DFT results

At the PET-OMat-S (machine-learned potential) level, LiAgNb2Te6 (space group C2/m, No. 12) shows a bulk modulus of 45 GPa.
At the GFN1-xTB (tight binding) level, Mo3VS8 (space group Pmm2, No. 25) (remark: doubtful: it relaxed to a cell whose proportions differ from the given one's by over 8%) shows a bulk modulus of 48 GPa.
At the MACE-MPA-0 (machine-learned potential) level, NaLiNb2O6 (space group R3) shows a bulk modulus of 68 GPa.
According to PET-MAD-S 1.6+D3(BJ) (machine-learned potential), Ga3Al4P2As5 (space group Cm, No. 8) has a bulk modulus of 72 GPa.